Calculated properties

Within r²SCAN, a dilute solid solution of nickel in beta-WB (Cmcm) is found to have a solution energy of Ni on the W site of 0.17 eV, an enthalpy of solution of Ni substituting for W at the solubility limit of 1.07 eV, a volume change per Ni atom substituting for W of -3.1 Å^3 and a binding energy between a vacancy and substitutional nickel on the tungsten site of -0.19 eV.